orthorhombic InB₅P₆ (space group Amm2) / GFN1-xTB (tight binding) / volume 17.6 Å³ per atom
orthorhombic Ag₅PS₄I₂ (space group Amm2) / PET-OMat-S (machine-learned potential) / shear modulus (Hill average) 9.64 GPa / Young's modulus (Hill average) 26.26 GPa / Poisson's ratio (Hill average) 0.362 / longitudinal speed of sound in a polycrystal 2.906 km/s / transverse speed of sound in a polycrystal 1.350 km/s / elastic Debye temperature 155.0 K
orthorhombic Ti₂SeS (space group Imm2), +1.5% biaxial strain in the (100) plane / PBEsol (remark: doubtful) / density of states within about 0.2 eV of the Fermi level 0.206 states/eV per atom
LaFeO3 (space group Pm-3m) / PBEsol / density 7.304 g/cm³ / mean distance to the nearest neighbour 2.061 Å / lattice constant a 3.807 Å / mean distance from the Fe site to its 6 nearest neighbours 1.904 Å; vs lab value: LaFeO3 (orthorhombic perovskite, Pbnm, Pnma): density 6.705 g/cm³ (powder, XRD Rietveld refinement)